Calculated properties

1. amorphous InGaZnO₄ with a low mass density of 4.75 g cm⁻³, O atom (neighbours Ga at 1.82 Å (which has 4 O), Zn at 1.86 Å (3 O), Zn at 1.88 Å (3 O); 3.32 Å from the defect) at an O vacancy (charge 0; the missing O was bonded to 1 In, 1 Ga and 1 Zn; nearest metals In at 1.7 Å, Ga at 1.7 Å, Zn at 2.4 Å, Ga at 3.0 Å and Zn at 3.7 Å), 1 eV broadening applied, energy calibrant: measured ZnO peak: LAK with a full core hole on r²SCAN geometries (remark: such values missed their lab check; a learned potential made the glass) E_onset (O K-edge, σ = 0.25 Mb) 532.47 eV, O K-edge XAS centroid (528–548 eV) 538.69 eV, oxygen K-edge absorption peak energy (1st of 2 peaks) 534.0 eV, O K-edge NEXAFS peak energy (2nd peak out of 2) 543.1 eV
2. amorphous In-Ga-Zn-O (In:Ga:Zn = 2:1:3), O atom (of a hydroxyl; neighbours In at 2.12 Å (which has 4 O), In at 2.32 Å (5 O), In at 2.60 Å (6 O); H at 0.973 Å; 0.97 Å from the defect) at interstitial H (charge +1; as a hydroxyl; nearest metals In at 2.5 Å, In at 2.7 Å, In at 2.8 Å, Zn at 2.9 Å and Zn at 3.1 Å), 1 eV broadening applied, energy calibrant: measured ZnO peak: LAK with a full core hole on r²SCAN geometries (remark: such values missed their lab check; a learned potential made the glass) E_onset (O K-edge, σ = 0.25 Mb) 533.09 eV, O K-edge XAS centroid (528–548 eV) 538.82 eV, oxygen K-edge absorption peak energy (1st of 2 peaks) 535.0 eV, O K-edge NEXAFS peak energy (2nd peak out of 2) 539.3 eV